First-principles data

r2SCAN meta-GGA gives Ga$_3$Al$_2$As$_3$P$_2$ in Cm, monoclinic (remark: doubtful: it includes the strain energy of another functional's geometry) an E$_{mix}$ (ref. Ga$_3$Al$_2$P$_5$ and Ga$_3$Al$_2$As$_5$, both Cm) of 9.084 meV/atom.